Computed values

BaZn(BO₃)F (P6̄)
functional: DFT (PBEsol)
rigidity modulus: 31 GPa
Young's modulus: 84 GPa

SmHgW₂O₈ (P1̄)
functional: r2SCAN+rVV10
B0: 41 GPa

BiNOF₆ (P1̄)
functional: r2SCAN+rVV10
mean atomic volume: 14.0 A^3/atom

Mg₄VO₅ (R3̄m), temperature: 300
functional: Boltzmann equation in PET-OMat, on a structure that the potential relaxed and DFT didn't
MLIP-BTE ⟨κ_lat⟩ at room temperature: 19.68 W/mK
MLIP-BTE average κ_lat at room temperature with no isotope scattering: 21.08 W/mK
average phonon linewidth as a percentage of frequency at room temperature from a BTE calculation with a machine learning potential (MLP): 0.89 %
fraction of the scattering of heat-carrying phonons arising from four-phonon (4ph) processes at room temperature in a Boltzmann transport calculation with a machine learning interatomic potential (MLIP): 10.3 %
phonon mean-free-path at a normalised accumulated thermal conductivity of 0.5 at room temperature (Peierls–Boltzmann equation, ML interatomic potential): 18.1 nm

MgIn₂SnN₄ (Pmn2₁)
functional: r2SCAN+rVV10
mean atomic volume: 14.6 A^3/atom

RhTe₃ (Im3̄)
functional: r2SCAN meta-GGA
mean atomic volume: 27.8 A^3/atom

CoNi₃Be₅ (P3m1)
functional: r2SCAN meta-GGA
electrical resistivity due to phonon scattering at room temperature in the direction of highest conductivity, calculated with r²SCAN: 6.46 μΩ cm

Mn3Ti2SnO12 (Cmm2)
functional: r2SCANh
maximum atomic magnetic moment μ_max: 2.55 μB
magnetization: 0.19 T
energy gain of the FM state over the most stable alternative spin configuration: -13 meV per magnetic atom

(210)-oriented InGa surface (P4/mmm)
functional: r2SCAN+rVV10
work function φ: 4.13 eV

La₄OsCI₂ (P3̄m1), spin-orbit: if heavy
functional: Eliashberg theory (on r2SCAN's linear response, with PBEsol's spin-orbit correction)
r2SCAN superconducting transition temperature from isotropic Eliashberg theory including any spin-orbit correction: 1.6 K
anisotropic Eliashberg Tc (r2SCAN, with any spin-orbit correction): 1.9 K
λep (r2SCAN, with any SOC correction): 0.59
α²F-weighted log-average phonon energy from r2SCAN, including any correction for SOC: 10.5 meV
Sommerfeld coefficient γ (r2SCAN, SOC-corrected where applicable): 13.57 mJ/(mol K²)
r2SCAN London penetration depth λL in the clean limit, including any SOC correction: 96 nm

Nb₂VO₄ (Pbcn)
functional: r2SCAN+U
mean atomic volume: 11.5 A^3/atom

HgCd₃S₄ (P4̄3m)
functional: r2SCAN+rVV10
density: 5.49 g cm⁻³
energy above the lowest-energy combination of other phases: 15 meV per atom
crystal binding energy relative to isolated atoms: 2.76 eV per atom

ZnGe₃As₂ (Cmc2₁), temperature: 300
functional: Boltzmann equation in PET-MAD, on a structure that the potential relaxed and DFT didn't
MLIP-BTE ⟨κ_lat⟩ at room temperature: 14.50 W/mK
BTE-calculated κ_latt in the direction of easiest heat flow at room temperature (ML interatomic potential): 15.09 W/mK
MLIP-BTE phonon thermal conductivity at room temperature, minimised over all directions: 14.01 W/mK
κph anisotropy ratio (max/min, 300 K, MLFF + BTE): 1.08
MLIP-BTE average κ_lat at room temperature with no isotope scattering: 15.13 W/mK
average phonon linewidth as a percentage of frequency at room temperature from a BTE calculation with a machine learning potential (MLP): 0.75 %

magnesium orthogermanate (Mg₂GeO₄) (I4̄2d), temperature: 300
functional: Boltzmann equation in r2SCAN
r2SCAN BTE lattice thermal conductivity at room temperature, averaged over x, y and z: 14.65 W/mK
lowest directional κL at room temperature (r2SCAN, phonon BTE): 14.53 W/mK
max-to-min anisotropy ratio of the phonon thermal conductivity at room temperature from r²SCAN BTE calculations: 1.02
mean fractional phonon linewidth at room temperature from r²SCAN Boltzmann transport calculations: 1.00 %
r2SCAN BTE coherent share of κ_lat at room temperature: 4.00 %

antiperovskite Ba₃SnO (Pm3̄m)
functional: r2SCAN's bands fitted to HSE06's (with spin-orbit coupling)
Eg used (HSE06+SOC, < 0 for band overlap): 0.04 eV

B₄As₃P (Pmn2₁)
functional: r2SCAN meta-GGA
mean atomic volume: 13.1 A^3/atom